DFT results

Calculations on the gas-phase ion-pair formation e⁻ + AlH3(NMe3) → AlH2(NMe3)⁺ + H⁻ + e⁻ with ωB97M-V//ωB97X-D3(BJ) (remark: not checked against measurements) yield an Eth (thermochemical, 0 K) of 8.18 eV.